DFT results

## C₁₂H₁₂S₄ in P2₁/c, monoclinic, at 4 gigapascals
optB88-vdW results
theoretical E_g^dir: 1.043 eV

## As2 Ga3 In3 N3 P1 in P1, triclinic
DFT-r2SCAN results
a-axis lattice constant: 6.245 Å
cell length b: 6.427 Å
c-axis length: 6.428 Å
D_calc: 5.769 g cm⁻³
mean distance to the closest neighbouring atom: 2.170 Å
distance from nitrogen to the closest atom in its first coordination shell: 1.951 Å